First-principles data

1. hydroxylated α-Al2O3(0001), with 15.3 bridging OH per nm², reaction O-H* + Y(MeCp)3 → O-Y(MeCp)2* + MeCpH (first ligand exchange), computational cell spanning 1.37 nm^2: r²SCAN+rVV10 (remark: not checked against measurements) energy of the separated products relative to the separated reactants -0.01 eV, energy of the separated products relative to the separated reactants for the best site identified -0.60 eV, reaction energy ΔE_r before product desorption, referenced to the separated reactants -0.53 eV, ΔE_des (gaseous product) 0.51 eV